Calculated properties

Compound & Case & Method & Remark & Nearest-neighbor distance from the molecule's Ta to inhibitor H [Å] & Height of the precursor's Ta relative to the undisturbed layer's topmost non-H atom [Å] & q_Bader of the adsorbed molecule [e] \\
\hline
OH-terminated amorphous SiO2 (4.1 OH nm⁻²) & pentakis(dimethylamido)tantalum adsorbed on a full inhibitor layer of (dimethylamino)trimethylsilane (bound by SiMe3(NMe2) + H* → SiC3H9* + C2H7N; 2.8 per nm²), 1.45 nm² cell & r2SCAN+rVV10 & one patch of a glass that a learned potential made; the slab has a lower form & 3.33 & 3.0 & 0.02 \\